compound, symmetry, system, theory, remark, result
beryllium diphosphide, "P4₁2₁2, No. 92", holes, HSE06+SOC, -, Seebeck coefficient at 300 K and a carrier concentration of 1e+18 cm⁻³ 531 μV/K; Seebeck coefficient at 300 K and a carrier concentration of 1e+19 cm⁻³ 334 μV/K; Seebeck coefficient at 300 K and a carrier concentration of 1e+20 cm⁻³ 151 μV/K; Seebeck coefficient at 300 K and a carrier concentration of 1e+21 cm⁻³ 47 μV/K
BaZnGe, "P6₃/mmc, No. 194", holes, r2SCAN+SOC, "The undoped crystal's own electrons and holes change the coefficient by 10 μV/K or more up to 10²¹ per cm³ at 300 K, up to 10²¹ at 600 K and up to 10²¹ at 900 K, and the second set's often at heavier doping and lower temperature too. Those values, of which some even have their sign reversed, hang on the overlap, and on giving electrons and holes the same relaxation time. r2SCAN can close a real gap. HSE06 gives these bands no gap", Seebeck coefficient at 300 K and a carrier concentration of 1e+18 cm⁻³ -2 μV/K; Seebeck coefficient at 300 K and a carrier concentration of 1e+19 cm⁻³ -2 μV/K; Seebeck coefficient at 300 K and a carrier concentration of 1e+20 cm⁻³ -2 μV/K; Seebeck coefficient at 300 K and a carrier concentration of 1e+21 cm⁻³ 4 μV/K
tantala, "C2, No. 5", free carriers (electrons), r2SCAN+SOC, -, Seebeck coefficient at 300 K and a carrier concentration of 1e+18 cm⁻³ -589 μV/K; Seebeck coefficient at 300 K and a carrier concentration of 1e+19 cm⁻³ -391 μV/K; Seebeck coefficient at 300 K and a carrier concentration of 1e+20 cm⁻³ -203 μV/K; Seebeck coefficient at 300 K and a carrier concentration of 1e+21 cm⁻³ -75 μV/K
alpha-GaPO4, P3121, electrons, HSE06+SOC, -, Seebeck coefficient at 300 K and a carrier concentration of 1e+18 cm⁻³ -403 μV/K; Seebeck coefficient at 300 K and a carrier concentration of 1e+19 cm⁻³ -213 μV/K; Seebeck coefficient at 300 K and a carrier concentration of 1e+20 cm⁻³ -69 μV/K
Cd₄TeS₃, "R3m, No. 160", free carriers (electrons), r2SCAN+SOC, "The undoped crystal's own electrons and holes change the coefficient by 10 μV/K or more up to 10¹⁸ per cm³ at 300 K, up to 10¹⁹ at 600 K and up to 10¹⁹ at 900 K, and the second set's often at heavier doping and lower temperature too. Those values hang on the gap, and on giving electrons and holes the same relaxation time. r2SCAN usually makes a gap too narrow. HSE06 gives these bands a gap of 0.37 eV", Seebeck coefficient at 300 K and a carrier concentration of 1e+18 cm⁻³ -61 μV/K; Seebeck coefficient at 300 K and a carrier concentration of 1e+19 cm⁻³ -86 μV/K; Seebeck coefficient at 300 K and a carrier concentration of 1e+20 cm⁻³ -26 μV/K
thallium tantalum selenide, "I-43m, No. 217", holes, r2SCAN+SOC, -, Seebeck coefficient at 300 K and a carrier concentration of 1e+18 cm⁻³ 658 μV/K; Seebeck coefficient at 300 K and a carrier concentration of 1e+19 cm⁻³ 460 μV/K; Seebeck coefficient at 300 K and a carrier concentration of 1e+20 cm⁻³ 265 μV/K; Seebeck coefficient at 300 K and a carrier concentration of 1e+21 cm⁻³ 98 μV/K
Ba₂InSbSe₅, "Cmc2₁, No. 36", free carriers (electrons), r2SCAN+SOC, -, Seebeck coefficient at 300 K and a carrier concentration of 1e+18 cm⁻³ -338 μV/K; Seebeck coefficient at 300 K and a carrier concentration of 1e+19 cm⁻³ -165 μV/K; Seebeck coefficient at 300 K and a carrier concentration of 1e+20 cm⁻³ -98 μV/K; Seebeck coefficient at 300 K and a carrier concentration of 1e+21 cm⁻³ -21 μV/K
yttrium orthovanadate, "I4₁/amd, No. 141", holes, HSE06+SOC, -, Seebeck coefficient at 300 K and a carrier concentration of 1e+18 cm⁻³ 707 μV/K; Seebeck coefficient at 300 K and a carrier concentration of 1e+19 cm⁻³ 509 μV/K; Seebeck coefficient at 300 K and a carrier concentration of 1e+20 cm⁻³ 312 μV/K; Seebeck coefficient at 300 K and a carrier concentration of 1e+21 cm⁻³ 136 μV/K